Computed values

formula; space group; case; theory; remark; E − E(P3m1 order, 25% unlike pairs) [meV per atom]
GaInN2; P3m1, no. 156; P3m1 order with 12% unlike pairs; DFT (PBE); doubtful: it includes the strain energy of another functional's geometry; -1.228
ZnHgSe2; P63mc, no. 186; P3m1 order with 50% unlike pairs; Stillinger-Weber (force field); -; -0.002
GaAlN2; P3m1; P3m1 order with 38% unlike pairs; vdW-DF-cx; doubtful: it includes the strain energy of another functional's geometry; 0.787
Zn2MnMg3O6; P3m1, no. 156; P3m1 order with 12% unlike pairs; SevenNet-0 (machine-learned potential); -; 0.337
Zn2STe; P3m1, no. 156; P3m1 order with 12% unlike pairs; Stillinger-Weber (force field); -; -2.108
ScInN2; P3m1, no. 156; P3m1 order with 12% unlike pairs; DFT (PBEsol); doubtful: it includes the strain energy of another functional's geometry; -17.22
TaSiC2; P3m1, no. 156; P3m1 order with 12% unlike pairs; PET-OMAD-S (machine-learned potential); -; -55.10
Ga4Te2SeS; P3m1, no. 156; P3m1 order with 0% unlike pairs; HSEsol; doubtful: it includes the strain energy of another functional's geometry; -0.013